the (110) NiPtSi surface (space group Pnma) (non-spin-polarized) was studied in r²SCAN, where its E_vac − E_F equals 5.00 eV. The (001) surface of KPt2Sn (space group Pmmn) was studied in r²SCAN, where its E_vac − E_F equals 2.41 eV. Within r²SCAN, the (01-11) LiPd2Al3 surface (space group P-3m1) is found to have an E_vac − E_F of 3.80 eV. Within r²SCAN, the (20-23) HoScB4 surface (space group P6/mmm) is found to have an E_vac − E_F of 3.40 eV. Within r²SCAN+rVV10, the (001) BaLu4Sn4Se surface (space group Pmmn) is found to have an E_vac − E_F of 1.64 eV. The (100) surface of Nb2N3 (space group Pnma) was studied in r²SCAN, where its E_vac − E_F equals 5.40 eV. Within r²SCAN, the (114) surface of HfGaAlGe (space group I-4m2) is found to have an E_vac − E_F of 4.30 eV. Within r²SCAN, the (10-11) surface of HfTi2B6 (space group R-3m) is found to have an E_vac − E_F of 3.59 eV.